Calculated properties

According to r2SCAN-D4/SMD//B3LYP-D4, neutral aqueous hydrolysis of Si(OSiH₃)F₂–OSiH₃ (a cluster mimicking SiO₂) at the Si–O bond (associative pathway in pure water, 6 extra explicit H2O) (remark: this method missed its lab check; the change with temperature is unreliable) has a log10 k (Eyring, per bond, k in s⁻¹, 80 °C, pure water) of 5.5 and a log10 k (Eyring, per bond, k in s⁻¹, 160 °C, pure water) of 5.0.

At the ωB97M-V/C-PCM//B3LYP-D4 level, the aqueous oxidation of the Ge-Ge bond of Ge(OGeH3)3-GeH3 (a cluster model of germanium under its native oxide) by peracetic acid (3 more waters included explicitly, 1 mol dm⁻³ etchant, oxidation proceeds stepwise) (remark: this method missed its lab check; the change with temperature is unreliable; B3LYP-D4 and ωB97M-V disagree, so the saddle may be misplaced; ωB97M-V's barriers for Ge and SiGe are far above those from measured etch rates) shows a log10(k_Eyring/s⁻¹) per bond at 80 °C with 1 mol/L etchant of -6.5.

According to r2SCAN-D4/SMD//B3LYP-D4, the aqueous cleavage of the Ti-N bond of Ti(OOH)(OH)2-NHTi(OH)3 (a cluster model of titanium nitride in peroxide) by HCl (pathway with the new ligand coordinating to the metal first, 3 additional explicit waters, preformed etchant complex at 1 mol/L) (remark: this method missed its lab check; the change with temperature is unreliable; rough, as its top isn't a saddle; the metal has fewer neighbors than in many solids, so may react far more easily than its film; the metal may hold too few waters; ωB97M-V's barriers on metals are below measured ones; forms with a further bridge, which can be much lower, were left out) has a common logarithm of the transition-state theory (TST) rate per bond per second with 1 molar pre-associated etchant at 80 °C of 3.5.

According to ωB97M-V/C-PCM//B3LYP-D4, the aqueous oxidation of the Si-P bond of SiH2(OH)-PH2 (a cluster model of phosphorus-doped silicon) by H2O2 with HF (3 additional explicit water molecules, 1 M preassociated etchant, stepwise oxidation) (remark: this method missed its lab check; the change with temperature is unreliable) has a common logarithm of the transition-state theory (TST) rate per bond per second with 1 molar pre-associated etchant at 80 °C of -2.3.